| formula | symmetry | functional | result | experiment |
|---|---|---|---|---|
| LiSbO3 | Pnna | HSE | calculated least direct gap 4.28 eV; calculated band gap with spin-orbit coupling 4.29 eV | - |
| Be$_{10}$Si$_3$O$_{16}$ | P$\bar{4}$ | HSE | calculated least direct gap 8.46 eV | - |
| Ge$_2$Sb$_2$TeSe$_2$S$_2$ | P$\bar{3}$m1 | HSE06+D3 | calculated least direct gap 0.93 eV; density 5.80 g/cm³; energy above competing phases 91 meV/atom | - |
| La$_2$GaN$_3$ | C2/c | r2SCANh | calculated least direct gap 2.79 eV; calculated band gap with spin-orbit coupling 2.66 eV; density 6.95 g/cm³; energy above competing phases -23 meV/atom | La2GaN3 (phase not stated): density = 6.97 g/cm³ (167 K, calculated from X-ray cell) |